First-principles data

## cubic Rh2ScZr(110) slab [Fm-3m], film 11.4 angstroms in thickness
r2SCAN meta-GGA results
mean nearest-neighbour distance: 2.740 Å
z_max − z_min of the slab's atomic positions: 9.492 Å
smallest interatomic separation: 2.624 Å

## monoclinic HfS4Sb [C2/m], ultrathin sheet, 2L
r2SCAN+D3(BJ) results
mean nearest-neighbour distance: 2.561 Å
geometric thickness (center to center of the outermost atoms): 8.851 Å
average interlayer spacing: 5.917 Å

## Hf3SSe2Te3 [R3], sheet, 2 layers
r2SCAN+D3(BJ) results
mean nearest-neighbour distance: 2.677 Å
geometric thickness (center to center of the outermost atoms): 9.796 Å
average interlayer spacing: 6.494 Å

## orthorhombic N4VW3(100) slab [Imm2], film 4.2 angstroms in thickness
r2SCAN meta-GGA results
mean nearest-neighbour distance: 2.053 Å
z_max − z_min of the slab's atomic positions: 2.673 Å
smallest interatomic separation: 2.032 Å

## orthorhombic S5Ti [Cmcm], ultrathin sheet, 2L
r2SCAN+D3(BJ) results
mean nearest-neighbour distance: 2.250 Å
geometric thickness (center to center of the outermost atoms): 11.19 Å
average interlayer spacing: 6.400 Å

## hexagonal Pd3Pt(11-20) slab [P-6m2], film 6.8 angstroms in thickness
r2SCAN meta-GGA results
mean nearest-neighbour distance: 2.648 Å
z_max − z_min of the slab's atomic positions: 5.369 Å
smallest interatomic separation: 2.547 Å

## hexagonal As2Ti6Zn(10-10) slab [P-62m], film 17.8 angstroms in thickness
r2SCAN meta-GGA results
mean nearest-neighbour distance: 2.580 Å
z_max − z_min of the slab's atomic positions: 16.23 Å
smallest interatomic separation: 2.484 Å

## CrB-type strontium monogermanide(001) slab, film 6.2 angstroms in thickness
r2SCAN meta-GGA results
mean nearest-neighbour distance: 2.901 Å
z_max − z_min of the slab's atomic positions: 4.470 Å
smallest interatomic separation: 2.513 Å

## tetragonal CuNi2(001) slab [I41/amd], film 15.7 angstroms in thickness
r2SCAN meta-GGA results
mean nearest-neighbour distance: 2.443 Å
z_max − z_min of the slab's atomic positions: 14.03 Å
smallest interatomic separation: 2.394 Å

## orthorhombic BaCa3Ge2(110) slab [Pmc21], film 13.0 angstroms in thickness
HSE06 hybrid DFT results
mean nearest-neighbour distance: 3.073 Å
z_max − z_min of the slab's atomic positions: 12.47 Å
smallest interatomic separation: 2.946 Å

## rhombohedral germanium monophosphide (GeP) [R-3m], ultrathin sheet, 3L
r2SCAN+D3(BJ) results
mean nearest-neighbour distance: 2.336 Å
geometric thickness (center to center of the outermost atoms): 19.89 Å
average interlayer spacing: 7.678 Å

## orthorhombic AgCa4CuN2(110) slab [Amm2], film 7.1 angstroms in thickness
r2SCAN meta-GGA results
mean nearest-neighbour distance: 2.303 Å
z_max − z_min of the slab's atomic positions: 5.674 Å
smallest interatomic separation: 1.773 Å

## Co3Ni4Pt2, (100) surface slab, ca. 11 Å thick, in the ordered crystal's own setting, outermost Ni sites occupied by Ru
GGA-PBEsol results
mean nearest-neighbour distance: 2.460 Å
geometric thickness (center to center of the outermost atoms): 10.20 Å
dNN between a substituted site and the rest of the film: 2.501 Å

## CoCu2Al3 [P3m1], (11-20) surface, 5.4 Å film
r2SCAN meta-GGA results
mean nearest-neighbour distance: 2.420 Å
z_max − z_min of the slab's atomic positions: 4.290 Å
smallest interatomic separation: 2.379 Å

## monoclinic CuHgO2(010) slab [C2/m], film 4.5 angstroms in thickness
GGA-PBEsol results
mean nearest-neighbour distance: 1.906 Å
z_max − z_min of the slab's atomic positions: 2.822 Å
smallest interatomic separation: 1.866 Å

## tetragonal AgSr8(001) slab [I4/mmm], film 4.4 angstroms in thickness
r2SCAN meta-GGA results
mean nearest-neighbour distance: 3.654 Å
z_max − z_min of the slab's atomic positions: 2.719 Å
smallest interatomic separation: 3.255 Å

## Cs2NbSeCl5 [I4mm], (100) surface, 3.6 Å film
HSE06 hybrid DFT results
mean nearest-neighbour distance: 2.651 Å
z_max − z_min of the slab's atomic positions: 3.382 Å
smallest interatomic separation: 2.319 Å

## orthorhombic cadmium monosulfide (CdS) [Pmmn], (010) slab, film 19.1 angstroms in thickness
HSE06 hybrid DFT results
mean nearest-neighbour distance: 2.523 Å
z_max − z_min of the slab's atomic positions: 17.08 Å
smallest interatomic separation: 2.467 Å

## ScPd4Au [Cmmm], (100) surface, 6.0 Å film
r2SCAN meta-GGA results
mean nearest-neighbour distance: 2.750 Å
z_max − z_min of the slab's atomic positions: 4.061 Å
smallest interatomic separation: 2.717 Å

## Co2PdNi [I-4m2], (100) surface, 7.3 Å film
r2SCAN meta-GGA results
mean nearest-neighbour distance: 2.457 Å
z_max − z_min of the slab's atomic positions: 5.788 Å
smallest interatomic separation: 2.404 Å

## orthorhombic sodium trifluorocuprate (NaCuF3) [Pnma], (001) slab, film 8.1 angstroms in thickness
HSE06 hybrid DFT results
mean nearest-neighbour distance: 1.968 Å
z_max − z_min of the slab's atomic positions: 6.998 Å
smallest interatomic separation: 1.849 Å

## L12 TaRh3 [Pm-3m], (111) surface, 11.1 Å film
r2SCAN meta-GGA results
mean nearest-neighbour distance: 2.639 Å
z_max − z_min of the slab's atomic positions: 8.841 Å
smallest interatomic separation: 2.615 Å

## monoclinic Au3Bi2Sn2(110) slab [C2/m], film 4.0 angstroms in thickness
r2SCAN meta-GGA results
mean nearest-neighbour distance: 2.763 Å
z_max − z_min of the slab's atomic positions: 2.335 Å
smallest interatomic separation: 2.715 Å

## cubic Al2CuNi(110) slab [Fm-3m], film 10.3 angstroms in thickness
r2SCAN meta-GGA results
mean nearest-neighbour distance: 2.476 Å
z_max − z_min of the slab's atomic positions: 8.363 Å
smallest interatomic separation: 2.412 Å

## GaMnSn, (001) surface slab, approximately 12 Å thick, with Ge on the outermost Sn sites
GGA-PBEsol results
mean nearest-neighbour distance: 2.618 Å
geometric thickness (center to center of the outermost atoms): 9.572 Å
dNN between a substituted site and the rest of the film: 2.645 Å

## rhombohedral CuK5Sb2(10-10) slab [R-3m], film 5.1 angstroms in thickness
GGA-PBEsol results
mean nearest-neighbour distance: 2.984 Å
z_max − z_min of the slab's atomic positions: 5.166 Å
smallest interatomic separation: 2.427 Å

## monoclinic Mg6S5Se(010) slab [C2/m], film 11.1 angstroms in thickness
HSE06 hybrid DFT results
mean nearest-neighbour distance: 2.492 Å
z_max − z_min of the slab's atomic positions: 9.441 Å
smallest interatomic separation: 2.440 Å

## orthorhombic C4GeSi3Sn2(010) slab [Imm2], film 5.1 angstroms in thickness
r2SCAN meta-GGA results
mean nearest-neighbour distance: 1.986 Å
z_max − z_min of the slab's atomic positions: 6.052 Å
smallest interatomic separation: 1.800 Å

## tetragonal Al3FeRh2(101) slab [P4/mmm], film 8.3 angstroms in thickness
GGA-PBEsol results
mean nearest-neighbour distance: 2.459 Å
z_max − z_min of the slab's atomic positions: 7.199 Å
smallest interatomic separation: 2.386 Å

## orthorhombic BeTe2Zn(010) slab [Pmc21], film 14.3 angstroms in thickness
HSE06 hybrid DFT results
mean nearest-neighbour distance: 2.494 Å
z_max − z_min of the slab's atomic positions: 12.22 Å
smallest interatomic separation: 2.461 Å

## tetragonal CoIr2(101) slab [I4/mmm], film 10.3 angstroms in thickness
r2SCAN meta-GGA results
mean nearest-neighbour distance: 2.545 Å
z_max − z_min of the slab's atomic positions: 9.324 Å
smallest interatomic separation: 2.520 Å

## orthorhombic AsIn2Pd3(100) slab [Cmc21], film 17.4 angstroms in thickness
GGA-PBEsol results
mean nearest-neighbour distance: 2.536 Å
smallest interatomic separation: 2.424 Å